{"compound": "wurtzite-kesterite ZnAg2SiS4", "method": "r²SCAN", "shortest distance from Ag to its first shell of neighbours [Å]": 2.514, "longest distance from Ag to its first shell of neighbours [Å]": 2.614}
{"compound": "Ag2Zn2TeO6", "space_group": "C2/m", "method": "PBEsol", "shortest distance from Ag to its first shell of neighbours [Å]": 2.078, "longest distance from Ag to its first shell of neighbours [Å]": 2.078}